DFT results

crystal, symmetry, case, method, remark, result
4H-carborundum, P63mc, "nearest-neighbor Si(C)–Si(C) pair, 4H polytype, charge 0, Cs symmetry, local vibrational mode: the highest of 5, in a phonon gap", RPBE at r2SCAN's lattice, "its lab check passed, but had no case like this", vibrational frequency in the harmonic approximation 677 cm⁻¹
A-type lanthanum(III) oxide, -, "nearest-neighbor Al(La)–H(i) pair, charge -1, Cs symmetry, local vibrational mode: the 2nd highest of 7", r²SCAN, -, "vibrational frequency in the harmonic approximation 918 cm⁻¹; harmonic vibrational frequency (70-site supercell, single k-point) 908 cm⁻¹"
α-cristobalite SiO2(101) with 4.9 single silanols per nm², -, "band of the O-H stretch of weakly hydrogen-bonded OH bonded to Si (the lower in wavenumber of 2 such; one mode per cell) at the reacting site before the step O-SiMe3* + MoO2Cl2 → O-MoO2Cl* + SiMe3Cl (earlier: SiMe3(NMe2) binds at O-H and loses NMe2 as HNMe2), 1.6 nm² cell", GGA-PBEsol, such values missed their lab check in r2SCAN+rVV10, vibrational frequency in the harmonic approximation 3506 cm⁻¹
hydroxylated (001) surface of monoclinic HfO2 with 7.6 bridging OH groups per nm², -, "band of the O-H stretch of hydrogen-bonded OH bonded to two Hf (the 2nd highest in wavenumber of 3 such; one mode per cell) at the reacting site before the step O-H* + (O)2HfCl2* → (O)3HfCl* + HCl (earlier: HfCl4 binds at O-H and loses Cl as HCl, then the grafted group loses Cl as HCl to another O-H; one surface proton had also moved), 1.1 nm² surface cell", GGA-PBEsol, such values missed their lab check in r2SCAN+rVV10, vibrational frequency in the harmonic approximation 3018 cm⁻¹
clean Ir(111) surface, -, "band of the in-plane vibration of H bonded to three Ir (the higher in wavenumber of 2 such; one mode per cell) at the reacting site before the step F* + H* → HF (earlier: HF dissociates at a bond to H), 1.0 nm² surface cell", GGA-PBEsol, such values missed their lab check in r2SCAN+rVV10, vibrational frequency in the harmonic approximation 711 cm⁻¹
clean a-InGaZnO4, -, "band of the Al-O stretch of O bonded to Al, Ga and Zn (mixed with the Ga-O stretch of O bonded to Al, Ga and Zn; skeletal bend at Zn bonded to five O; one mode per cell) at the reacting site before the step AlMe2* → AlMe* + Me* (earlier: AlMe3 monomer dissociates at its bond to Me), 1.2 nm² surface cell", r2SCAN+rVV10, "such values missed their lab check in r2SCAN+rVV10; one small patch, and a learned potential made the glass", vibrational frequency in the harmonic approximation 887 cm⁻¹; harmonic wavenumber with deuterium substituted for hydrogen 886 cm⁻¹
otherwise H-covered Si(111), -, "band of the scissor of SiH2 bonded to Cl and Si (one mode per cell) at the reacting site after the step SiH2Cl2(g) → SiH2Cl* + Cl* (at two neighbouring top atoms (bare Si and bare Si)), 1.2 nm² cell", GGA-PBEsol, the product may have lower forms, vibrational frequency in the harmonic approximation 872 cm⁻¹
zinc-blende InP, F-43m, "Si on In's site, charge +1, Td symmetry, local vibrational mode: the highest of 2 found about its light atoms, 3-fold degenerate", r²SCAN, further local modes may be missing, "vibrational frequency in the harmonic approximation 412 cm⁻¹; harmonic vibrational frequency (64-site supercell, single k-point) 410 cm⁻¹; harmonic frequency with the defect's ²⁸Si replaced by ³⁰Si 404 cm⁻¹"
AlN(10-10) with NH2 and H coadsorbed one per site on all first-layer Al and N atoms respectively, -, "band of the bend of NH bonded to three Al (the 2nd highest in wavenumber of 4 such; one mode per cell) at the reacting site after the step N-H* + HfCl4 → N-HfCl3* + HCl, 0.9 nm² surface cell", HSE06-D3(BJ), the product may have lower forms, vibrational frequency in the harmonic approximation 1020 cm⁻¹
(0001) face of beta-Si3N4 carrying 6.0 NH2 sites and 6.0 NH sites per nm², -, "band of the scissor of NH2 bonded to Hf (mixed with the scissor of NH2 bonded to Hf and Si; 2 modes per cell) at the reacting site after the step N-H* + N-Hf(NH2)3* → (N)2Hf(NH2)2* + NH3 (earlier: HfCl4 binds at N-H and loses Cl as HCl, then NH3 replaces the grafted group's Cl with NH2, releasing HCl (three times)), 1.5 nm² surface cell", rev-vdW-DF2, such values missed their lab check in r2SCAN+rVV10; the product may have lower forms, intensity-weighted mean harmonic frequency 1495 cm⁻¹
bare Ru(0001), -, "band of the umbrella of CH3 bonded to three Ru (one mode per cell) at the reacting site after the step OMe* → O* + CH3* (earlier: OMe is adsorbed alone), 1.0 nm² cell", r2SCAN+rVV10, such values missed their lab check in r2SCAN+rVV10; the product may have lower forms, vibrational frequency in the harmonic approximation 1190 cm⁻¹; harmonic wavenumber with deuterium substituted for hydrogen 893 cm⁻¹
"fluorinated monoclinic ZrO2(-111), with 18.0 F per nm²", -, "band of the Zr-F stretch of F bonded to two Zr (mixed with the antisymmetric Zr-F stretch of F bonded to three Zr; the higher in wavenumber of 2 such; 8 modes per cell), 1.3 nm² surface cell", r2SCAN+rVV10, "such values missed their lab check in r2SCAN+rVV10; less sure, as it couples to atoms that were held", intensity-weighted mean harmonic frequency 538 cm⁻¹
wurtzite gallium mononitride, P63mc, "nearest-neighbor Li(Ga)–Mg(Ga) pair, charge -1, C1 but nearly Cs symmetry, local vibrational mode: the highest of 5, mostly of atoms other than the defect's Li, in a phonon gap", r²SCAN, "its lab check passed, but had no case like this; a nearby empty level may soften the modes too much", vibrational frequency in the harmonic approximation 483 cm⁻¹; harmonic vibrational wavenumber after ⁷Li → ⁶Li substitution of the defect Li atom 486 cm⁻¹
"fluorinated rutile TiO2(110), with 5.2 terminal F and 5.2 bridging F per nm²", -, "band of the Ti-F stretch of F bonded to Ti (one mode per cell), 1.1 nm² surface cell", rev-vdW-DF2, such values missed their lab check in r2SCAN+rVV10; one of several forms of this termination, vibrational frequency in the harmonic approximation 744 cm⁻¹
2H-MoS2, P63/mmc, "C on S's site next to C on S's site, 2H polytype, at the measured lattice, charge -2, D3h symmetry, local vibrational mode: the 3rd highest of 4, shared by the defect's C and C, 2-fold degenerate", GGA-PBEsol, -, vibrational frequency in the harmonic approximation 680 cm⁻¹